According to r²SCAN, Si0.45C0.55 glass (ρ = 2.660 g/cm³) (remark: a learned potential made the glass) has a static relative permittivity εr of 11.387.

At the r2SCAN+rVV10 level, Al2O3-SiO2-Li2O-SrO glass (39 mol% Al2O3, 11.8 mol% SrO and 8.1 mol% Li2O, balance SiO2) (remark: a learned potential made the glass; this method failed its lab check; its conductivities tend to be low) shows a 600 K thermal conductivity by the Allen-Feldman (AF) method of 1.24 W/m·K.

According to r2SCAN+rVV10, Si0.73H0.27 glass (ρ = 2.090 g/cm³) (remark: a learned potential made the glass; this method failed its lab check; its conductivities tend to be low) has a κAF at 300 K of 0.560 W/m·K and a thermal diffusivity at 300 K of 0.326 mm²/s.

At the r2SCAN+rVV10 level, B2O3-SiO2 glass (42.9 mol% B2O3, balance SiO2) (remark: a learned potential made the glass) shows a density ρ of 2.012 g/cc, a Young's modulus (Y) of 32.492 GPa, an average cation coordination of 3.391, an avg. bond length of 1.485 Å and a formation energy of -2.709 eV per atom.

According to r2SCAN+rVV10, amorphous Hf52Zr24Ta15Al9 oxide (remark: a learned potential made the glass) has a Cahill–Pohl κ_min at 300 K of 0.97 W/m·K, a high-temperature k_min from the Cahill model of 1.1 W/m·K, a longitudinal wave velocity of 5.02 km s⁻¹ and a shear wave velocity of 2.68 km s⁻¹.

According to r2SCAN+rVV10, Ga2O3-ZnO glass (33.3 mol% Ga2O3, balance ZnO) (remark: a learned potential made the glass) has a Cahill–Pohl κ_min at 300 K of 0.98 W/m·K, a high-temperature k_min from the Cahill model of 1.1 W/m·K, a longitudinal wave velocity of 5.20 km s⁻¹ and a shear wave velocity of 2.67 km s⁻¹.

At the r²SCAN level, H on O's site in amorphous Si4O5N2 (mean over sites) (remark: the same calculation in HSE06 failed its lab check in oxides; a learned potential made the glass) shows a (+/0) thermodynamic transition level above the valence band edge of 1.97 eV, an acceptor ionization energy (0/−) of 2.41 eV and a (+/−) thermodynamic transition level above the valence band edge of 2.19 eV.

According to HSE06, the cobalt interstitial in Al0.4O0.6 glass (mean over sites) (remark: this method failed its lab check; a learned potential made the glass; often metastable) has a (3+/2+) thermodynamic transition level above the valence band edge of -0.10 eV and a (3+/2+) thermodynamic transition level below the conduction band edge of 5.56 eV.

At the a learned potential level, SiO2-SrO-Ta2O5 glass (25.4 mol% SrO and 10.5 mol% Ta2O5, balance SiO2) shows a density ρ of 3.901 g/cc, an atom density of 66.914 atoms/nm³ and a mean coordination of the cations of 4.958.

At the r2SCAN+rVV10 level, Hf0.83Lu0.12Al0.05OxNy glass (N/(N+O) = 0.5) (remark: a learned potential made the glass) shows a density ρ of 9.73 g/cc.

According to r2SCAN+rVV10, Si0.95Al0.05OxNy glass (N/(N+O) = 0.33) (remark: a learned potential made the glass) has a mean Z*_Al of 2.75 e, a mean Z*_N of -2.09 e, a mean Z*_O of -1.77 e and a mean Z*_Si of 3.21 e.

At the r2SCAN+rVV10 level, CaO-Al2O3-SiO2 glass (27.2 mol% SiO2 and 23.5 mol% Al2O3, balance CaO) (remark: a learned potential made the glass) shows a specific heat capacity in the harmonic approximation at 100 K of 0.284 kJ/(kg K), a specific heat capacity in the harmonic approximation at 150 K of 0.443 kJ/(kg K), a specific heat capacity in the harmonic approximation at 200 K of 0.570 kJ/(kg K), a specific heat capacity in the harmonic approximation at 250 K of 0.670 kJ/(kg K), a specific heat capacity in the harmonic approximation at 300 K of 0.748 kJ/(kg K) and a specific heat capacity in the harmonic approximation at 400 K of 0.857 kJ/(kg K).

According to r2SCAN+rVV10, amorphous In48Sn25Ga18Al9 oxide (remark: a learned potential made the glass; this method failed its lab check; its conductivities tend to be low) has a κAF at 300 K of 0.783 W/m·K and a thermal diffusivity at 300 K of 0.316 mm²/s.

According to r2SCAN+rVV10, La0.79Zr0.21O1.605 glass (remark: a learned potential made the glass) has a density ρ of 6.00 g/cc.

At the r2SCAN+rVV10 level, Ge39Sn8Te53 glass (remark: a learned potential made the glass; this method failed its lab check; its conductivities tend to be low) shows a 600 K thermal conductivity by the Allen-Feldman (AF) method of 0.164 W/m·K.

At the r2SCAN+rVV10 level, Hf0.5Mg0.26Al0.24OxNy glass (N/(N+O) = 0.5) (remark: a learned potential made the glass) shows a specific heat capacity in the harmonic approximation at 100 K of 0.132 kJ/(kg K), a specific heat capacity in the harmonic approximation at 150 K of 0.203 kJ/(kg K), a specific heat capacity in the harmonic approximation at 200 K of 0.263 kJ/(kg K), a specific heat capacity in the harmonic approximation at 250 K of 0.308 kJ/(kg K), a specific heat capacity in the harmonic approximation at 300 K of 0.343 kJ/(kg K) and a specific heat capacity in the harmonic approximation at 400 K of 0.387 kJ/(kg K).

According to r2SCAN+rVV10, Sc0.28Al0.25Hf0.25Sr0.22OxNy glass (N/(N+O) = 0.25) (remark: a learned potential made the glass) has a density ρ of 5.410 g/cc, a Young's modulus (Y) of 116.709 GPa, an average cation coordination of 5.438, an avg. bond length of 2.187 Å and a formation energy of -2.987 eV per atom.

According to r²SCAN, non-crystalline Mo34Ni8Zr58 (remark: a learned potential made the glass) has a density ρ of 7.647 g/cc, a mean number of nearest neighbours of 12.637, an avg. bond length of 3.057 Å and a formation energy of 0.081 eV per atom.

At the r2SCAN with HSE06's shift level, Hf0.82La0.18OxNy glass (N/(N+O) = 0.32) (remark: a learned potential made the glass) shows a calculated E_Tauc of 3.418 eV and an index of refraction at 633 nm of 2.337.

At the r2SCAN+rVV10 level, amorphous C54H46 at 1.783 g/cm³ (remark: a learned potential made the glass) shows a specific heat capacity in the harmonic approximation at 100 K of 0.252 kJ/(kg K), a specific heat capacity in the harmonic approximation at 150 K of 0.444 kJ/(kg K), a specific heat capacity in the harmonic approximation at 200 K of 0.639 kJ/(kg K), a specific heat capacity in the harmonic approximation at 250 K of 0.838 kJ/(kg K), a specific heat capacity in the harmonic approximation at 300 K of 1.04 kJ/(kg K) and a specific heat capacity in the harmonic approximation at 400 K of 1.42 kJ/(kg K).

At the r2SCAN with HSE06's shift level, amorphous As24Ge13Te63 (remark: a learned potential made the glass; this method failed a lab check: Tauc gap, between like materials) shows a calculated E_Tauc of 0.693 eV.

At the HSE06 level, the gallium vacancy in In0.1429Ga0.1429Zn0.1429O0.5714 glass (remark: this method missed its lab check; a learned potential made the glass; only 2 of 6 sites gave a value) shows a standard deviation over sites of the vertical charge transition level above the VBM, charge -3 to -2 of 0.01 eV.

According to r²SCAN, non-crystalline B10Co22Fe68 (remark: a learned potential made the glass; some cells are partly ordered; this method failed its lab check) has a phonon contribution to the thermal conductivity at 300 K of 0.96 W/m·K.

According to r2SCAN+rVV10, Ti0.88Si0.12O2 glass (remark: a learned potential made the glass; this method failed its lab check; its conductivities tend to be low) has a 600 K thermal conductivity by the Allen-Feldman (AF) method of 1.38 W/m·K.

At the r²SCAN level, interstitial Cl in amorphous Sc2O3 (mean over sites, Fermi level at the valence band's top, against Cl2 molecules) (remark: the same calculation in HSE06 failed its lab check; a learned potential made the glass) shows a defect formation energy (q = +1) of 0.28 eV, a defect formation energy (q = 0) of 1.48 eV and a defect formation energy (q = -1) of 1.99 eV.

At the r2SCAN with HSE06's shift level, SnO2-In2O3-GeO2-Ga2O3 glass (25.6 mol% GeO2, 15.2 mol% In2O3 and 6.7 mol% Ga2O3, balance SnO2) (remark: a learned potential made the glass) shows an index of refraction at 633 nm of 2.019.

At the r2SCAN+rVV10 level, ZnO-GeO2-SiO2-In2O3 glass (31.2 mol% GeO2, 20.8 mol% SiO2 and 4.2 mol% In2O3, balance ZnO) (remark: a learned potential made the glass) shows a mean Z*_Ge of 3.37 e, a mean Z*_In of 3.22 e, a mean Z*_O of -1.82 e, a mean Z*_Si of 3.25 e and a mean Z*_Zn of 2.11 e.

At the r2SCAN with HSE06's shift level, amorphous Al51Sr49 oxide (remark: a learned potential made the glass) shows a calculated E_Tauc of 4.893 eV and an index of refraction at 633 nm of 1.704.

At the r2SCAN+rVV10 level, As19Ge11Se70 glass (remark: a learned potential made the glass; its conductivities tend to be high) shows a Cahill–Pohl κ_min at 300 K of 0.24 W/m·K, a high-temperature k_min from the Cahill model of 0.24 W/m·K, a longitudinal wave velocity of 2.07 km s⁻¹ and a shear wave velocity of 1.09 km s⁻¹.

According to r2SCAN+rVV10, Ge33Se33Si34 glass (remark: a learned potential made the glass) has a density ρ of 3.982 g/cc, a Young's modulus (Y) of 51.813 GPa, a mean number of nearest neighbours of 3.327, an avg. bond length of 2.396 Å and a formation energy of -0.048 eV per atom.

According to r2SCAN+rVV10, ZnO-Ga2O3-SnO2-In2O3 glass (16.1 mol% SnO2, 8.6 mol% Ga2O3 and 6.3 mol% In2O3, balance ZnO) (remark: a learned potential made the glass) has a specific heat capacity in the harmonic approximation at 500 K of 0.519 kJ/(kg K) and a specific heat capacity in the harmonic approximation at 600 K of 0.533 kJ/(kg K).

According to r2SCAN+rVV10, amorphous Si95B5 oxynitride with 5% N (remark: a learned potential made the glass; the cells have voids) has a density ρ of 2.27 g/cc.